Simulation summary

amorphous InGaZnO4 generated with a cooling rate of 3 K/ps, O atom (bonded to 2 Ga and 1 Zn; to 2 Ga and 2 Zn without the defect; 2.79 Å from the defect) at an O vacancy (charge +2; the missing O was bonded to 2 In, 1 Ga and 1 Zn; nearest metals In at 2.4 Å, In at 2.5 Å, Zn at 2.5 Å, Ga at 2.9 Å and Ga at 3.4 Å); r²SCAN (remark: such values missed their lab check; a learned potential made the glass); ¹⁷O C_Q 5.96 MHz; asymmetry ηQ of the quadrupole coupling tensor 0.31